First-principles data

Ge(100)-(2×1):H, one H per surface dimer atom, reaction Ge-H* + Ta(NMe2)5 → Ge-NMe2* + TaH(NMe2)4 (ligand's swap with surface hydrogen), cell cross-section 1.28 nm² parallel to the surface by rev-vdW-DF2//r²SCAN+rVV10 (remark: not checked against measurements; the saddle covers only part of the step) -> activation barrier from the adsorbed state 1.18 eV, apparent activation energy (TS relative to the separated reactants) 0.45 eV, energy barrier of the reverse surface reaction, from adsorbed products 0.63 eV, effective energy barrier including the desorption step (largest climb from any state to any later state) 1.18 eV
β-phase PbF2(111), ligand transfer F* + HCl → Cl* + HF, which hands Cl to a top Pb atom (originally bonded to 7 F), simulation cell with a 1.35 nm² cross-section parallel to the surface by ωB97M-V//r²SCAN+rVV10 (remark: r2SCAN+rVV10 missed its lab check on barriers; a higher saddle may lie on the way; no saddle was found; other bonds change too) -> overall activation barrier including product desorption (maximum energy increase from any state to a subsequent one) 0.66 eV